{"compound": "3C-SiC", "space_group": "F-43m", "system": "Ge on C's site", "method": "r2SCAN meta-GGA", "remark": "this charge state isn't settled", "d_NN(Ge–Si) at q = +2 [Å]": 2.18, "germanium displacement from the lattice site in the +2 charge state [Å]": 0.03}